DFT results

## CuAl2-type iron distannide, (101) face, slab: large
r2SCAN meta-GGA results
energy of carbon adsorption with the regularized-restored SCAN (r²SCAN) functional: 3.94 eV
energy of oxygen adsorption with the regularized-restored SCAN (r²SCAN) functional: 0.35 eV
E_ads(C) − E_ads(O) (r2SCAN): 3.59 eV

## Pd4In3Ge (R3), slab: large
r2SCAN meta-GGA results
energy of carbon adsorption with the regularized-restored SCAN (r²SCAN) functional: 3.85 eV
*CH3 adsorption energy ΔE from r2SCAN: 0.79 eV
E_ads(C) − E_ads(CH3) (r²SCAN): 3.06 eV

## D022 TaPt3 (I4/mmm), (112) face, slab: large
r2SCAN meta-GGA results
energy of carbon adsorption with the regularized-restored SCAN (r²SCAN) functional: 2.58 eV
energy of oxygen adsorption with the regularized-restored SCAN (r²SCAN) functional: -0.91 eV
E_ads(C) − E_ads(O) (r2SCAN): 3.49 eV

## α-MoSi2 (I4/mmm), (110) surface, slab: large
r2SCAN meta-GGA results
energy of carbon adsorption with the regularized-restored SCAN (r²SCAN) functional: 1.85 eV
energy of oxygen adsorption with the regularized-restored SCAN (r²SCAN) functional: -0.88 eV
E_ads(C) − E_ads(O) (r2SCAN): 2.73 eV

## Mo2GaB2 (P4/mbm), (201) face, slab: large
r2SCAN meta-GGA results
energy of carbon adsorption with the regularized-restored SCAN (r²SCAN) functional: 2.06 eV
energy of oxygen adsorption with the regularized-restored SCAN (r²SCAN) functional: -1.27 eV
E_ads(C) − E_ads(O) (r2SCAN): 3.33 eV